Task: estimate the r2SCAN result for Pd2Ca3P3 in Cmcm.
Answer: bulk modulus 73 GPa

Task: estimate the r2SCAN+rVV10 result for Nd2InTe in R-3m.
Answer: bulk modulus 56 GPa

Q: What does r2SCAN give for Sr2CeIrO6 in P21/c?
A: The bulk modulus is 151 GPa.

Q: What does r2SCAN give for Mo6SmS8 in R-3?
A: The bulk modulus is 94 GPa.

Task: estimate the r2SCAN+rVV10 result for NbHTe2 in P63/mmc.
Answer: bulk modulus 41 GPa

Task: estimate the r2SCAN result for Mg30YNaO32 in P4/mmm.
Answer: bulk modulus 162 GPa

Q: What does r2SCAN give for ScNi2In2 in P-3m1?
A: The bulk modulus is 108 GPa.

Q: What does r2SCAN give for B2 MgLa in Pm-3m?
A: The bulk modulus is 34 GPa.

Task: estimate the r2SCAN result for Co2ZrSi in Fm-3m.
Answer: bulk modulus 193 GPa

Q: What does r2SCAN+rVV10 give for MnHfBr6 in R3?
A: The bulk modulus is 16 GPa.

Q: What does r2SCAN+rVV10 give for CuNaTe2 in P21/c?
A: The bulk modulus is 33 GPa.

Task: estimate the r2SCAN result for CuSmS2 in P21/c.
Answer: bulk modulus 84 GPa